First-principles data

Ca3Ti2O7 (Imm2) by r2SCAN -> maximum longitudinal piezoelectric stress coefficient 8.16 C m⁻², maximum longitudinal piezoelectric coefficient d33* 63.7 pC/N, largest piezoelectric shear constant d 62.0 pC/N, unsigned hydrostatic piezo coefficient dh 40.5 pC/N, largest longitudinal piezoelectric voltage constant 59.2 mV m/N, square of the maximum thickness-mode electromechanical coupling factor 42.2 %